First-principles data

When a film of cubic Ac(111) on tetragonal Ca4Bi2O(001) is calculated with r2SCAN+rVV10 with HSE06 band edges (remark: this method failed a lab check: a barrier's change between two metals on one substrate), the φBn is -0.0644 eV and the φBp is 0.987 eV. When a film of cubic Al(100) on tetragonal NaMgAs(101), fit 3 is calculated with r2SCAN+rVV10 with HSE06 band edges (remark: this method failed a lab check: a barrier's change between two metals on one substrate), the φBn is 0.971 eV and the φBp is 0.784 eV. We ran r2SCAN with HSE06 band edges on Ir on Ge(110) and found that its φBn is 0.518 eV and its φBp is 0.134 eV. Measurements on Ir on Ge find a Schottky barrier for electrons of 0.42 eV (300 K, n-type, highest reported value). We ran r2SCAN+rVV10 with HSE06 band edges on a film of orthorhombic CrB(021) on monoclinic AlNbO4(001) (remark: this method failed a lab check: a barrier's change between two metals on one substrate) and found that its φBn is 0.769 eV and its φBp is 4.35 eV. When a film of cubic Pd(111) on hexagonal Na3P(10-10), fit 3 is calculated with r2SCAN+rVV10 with HSE06 band edges (remark: this method failed a lab check: a barrier's change between two metals on one substrate), the φBn is -0.0758 eV and the φBp is 1.23 eV. When Pa-3 PdAs2(100) on C2/m AlWO4(20-1) is calculated with r2SCAN+rVV10 with HSE06 band edges (remark: this method failed a lab check: a barrier's change between two metals on one substrate), the φBn is 0.345 eV and the φBp is 1.99 eV. We ran r2SCAN+rVV10 with HSE06 band edges on a film of hexagonal Cr2AlC(0001) on orthorhombic BaSiO3(001) (remark: this method failed a lab check: a barrier's change between two metals on one substrate) and found that its φBn is 1.30 eV and its φBp is 5.16 eV. When a film of cubic Ca(100) on tetragonal WO3(001) is calculated with r2SCAN+rVV10 with HSE06 band edges (remark: this method failed a lab check: a barrier's change between two metals on one substrate), the φBn is -0.920 eV and the φBp is 2.58 eV. When P-6m2 WN(10-10) on Fddd Sc2Te3(001) is calculated with r2SCAN+rVV10 with HSE06 band edges (remark: this method failed a lab check: a barrier's change between two metals on one substrate), the φBn is 0.777 eV and the φBp is -0.448 eV. When Fm-3m HfN(100) on F-43m BeSe(100) is calculated with r2SCAN+rVV10 with HSE06 band edges (remark: this method failed a lab check: a barrier's change between two metals on one substrate), the φBn is 1.06 eV and the φBp is 2.27 eV. We ran r2SCAN+rVV10 with HSE06 band edges on P63/mmc Ti2AlC(0001) on F-43m AlAs(110), fit 3 (remark: this method failed a lab check: a barrier's change between two metals on one substrate) and found that its φBn is 0.624 eV and its φBp is 1.36 eV. We ran r2SCAN+rVV10 with HSE06 band edges on a film of orthorhombic Ni2Si(101) on rhombohedral MoS2(0001) (remark: this method failed a lab check: a barrier's change between two metals on one substrate) and found that its φBn is 0.568 eV and its φBp is 0.843 eV.